Simulation summary

Within PBEsol ΔSCF on r2SCAN+rVV10 geometries, a surface Ti atom (bonded to 10 Si, and to C of the adsorbate; 2.1 Å below the adsorbate-free surface's top heavy atom) beside reacted CF (split into C (on Si and Ti) and F (on Ti)) on bare C54-TiSi2(001) (coverage 0.64 per nm²) (remark: its lab check passed, but had no case like this; the thin slab distorts; the surface is metastable, as it has a lower form; other products may be lower) is found to have a Ti 2p3/2 core-level shift with respect to the substrate line of 0.33 eV.
A surface Ti atom (bonded to 5 N, and to Cl of the adsorbate; level with the adsorbate-free surface's top heavy atom; one of 3 alike) beside intact adsorbed WOCl4 on bare TiN(100) (coverage 0.86 per nm²) was studied in r2SCAN ΔSCF on r2SCAN+rVV10 geometries (remark: its lab check passed, but had no case like this), where its Ti 2p3/2 core-level shift with respect to the substrate line equals 0.31 eV, its Ti 2p3/2 XPS shift due to initial-state effects, measured from the substrate's own peak equals 0.38 eV and its Ti 2p3/2 XPS shift due to final-state effects, measured from the substrate's own peak equals -0.07 eV.
Within r2SCAN ΔSCF on r2SCAN+rVV10 geometries, a surface Ti atom (bonded to 5 O, and to I of the adsorbate; 0.8 Å below the adsorbate-free surface's top heavy atom; one of 3 alike) beside intact adsorbed HfI4 on clean anatase TiO2(101) (surface coverage 0.86 nm⁻²) (remark: its lab check passed, but had no case like this; less sure, as electrons probably drifted into a level that the hole pulls down; less sure for a transition metal in a compound) is found to have a Ti 2p3/2 core-level shift with respect to the substrate line of -0.47 eV and a Ti 2p3/2 XPS shift due to final-state effects, measured from the substrate's own peak of -0.38 eV.